Simulation summary

With LDA, we obtain for Sb substituting for Se (site 4 of 6) in a sheet of PdZrWSe6 (1 in 18) a near-Fermi-level density of states (DOS, window half-width ≈ 0.4 eV) of 0.291 states/eV per atom. Calculations on CaAg2In2 [No. 69] with r²SCAN yield a near-Fermi-level density of states (DOS, window half-width ≈ 0.4 eV) of 0.413 states/eV per atom. Calculations on Si at the Al position in 211 MAX phase Ta2AlC (1/8 substitution) with r²SCAN yield a near-Fermi-level density of states (DOS, window half-width ≈ 0.4 eV) of 0.321 states/eV per atom. Calculations on Cr at the W position (site 1 of 2) in W2TiMoTe8 [No. 156] (1/6 substitution) with HSE06 yield a near-Fermi-level density of states (DOS, window half-width ≈ 0.4 eV) of 0.106 states/eV per atom, a net magnetic moment of the simulation cell (spin only) of 0.063 μB and a maximum atom-resolved spin moment of 3.035 μB. Calculations on a neutral Pt vacancy in Ti2Pt3Pd3 [P63/mmc] (48-atom cell) with HSE12s yield a near-Fermi-level density of states (DOS, window half-width ≈ 0.4 eV) of 0.204 states/eV per atom. With r²SCAN, we obtain for a neutral vacant Zn site (14-fold site) in Rh2AgZn3 [No. 65] (supercell of 24 atoms) a near-Fermi-level density of states (DOS, window half-width ≈ 0.4 eV) of 0.322 states/eV per atom. Calculations on Ta5Ni8 [R-3m] with PBEsol yield a near-Fermi-level density of states (DOS, window half-width ≈ 0.4 eV) of 0.771 states/eV per atom, a polycrystalline shear modulus in the Voigt-Reuss-Hill approximation of 66.38 GPa, a VRH Young's modulus of 181.9 GPa, a C11 of 378.0 GPa, a C12 of 171.1 GPa and a C13 of 155.4 GPa. With r²SCAN+rVV10, we obtain for ordered Mg0.5Zn1.5Ga [No. 71] a near-Fermi-level density of states (DOS, window half-width ≈ 0.4 eV) of 0.257 states/eV per atom.